Simulation summary

hexagonal SrAg5 [P6/mmm, #191], (20-21) surface by r2SCAN -> surface energy σ 0.8 J m-2